{"formula": "wurtzite-phase Al0.67Sc0.33N (0001) layer between two grounded Ti-terminated TiN (111) contacts", "case": "8 cation planes thick, ordered alloy with zigzag chains of the rarer cation, rock-salt TiN strained to fit the film, single domain, with Y in place of all the outermost cations at its top interface, polarized away from the top interface, planes counted from the interface that the polarization points away from", "xc": "r2SCAN+rVV10", "remark": "not checked against measurements; the electrode is strained by up to 5.6%", "layer-averaged cation Bader charge (cation layer 7) [e]": 2.22, "layer-averaged cation Bader charge (cation layer 8) [e]": 1.71}
{"formula": "a shorted capacitor of tetragonal (P4mm) PbTiO3 (001) between Ru-ended RuAl(001) electrodes", "case": "16 cation planes thick, ending in TiO2 below and PbO above, CsCl-type RuAl strained to fit the film, abrupt single-domain model, polarized away from the top interface, planes counted from the interface that the polarization points away from", "xc": "r2SCAN+rVV10", "remark": "not checked against measurements; the electrode is strained by up to 8.0%", "layer-averaged cation Bader charge (cation layer 7) [e]": 1.43, "layer-averaged cation Bader charge (cation layer 8) [e]": 2.29, "layer-averaged cation Bader charge (cation layer 9) [e]": 1.43, "layer-averaged cation Bader charge (cation layer 10) [e]": 2.29, "layer-averaged cation Bader charge (cation layer 11) [e]": 1.43, "layer-averaged cation Bader charge (cation layer 12) [e]": 2.29}
{"formula": "short-circuited MIM structure (insulator: wurtzite ZnO(0001), electrodes: RuAl(110))", "case": "8 cation layers in the film, RuAl (CsCl prototype) strained to the film's in-plane lattice, sharp-interface monodomain model, layers indexed from tail to head of P", "xc": "r2SCAN+rVV10", "remark": "not checked against measurements; the electrode is strained by up to 6.2%; an electrode reconstructed", "layer-averaged cation Bader charge (cation layer 7) [e]": 1.26, "layer-averaged cation Bader charge (cation layer 8) [e]": 0.97}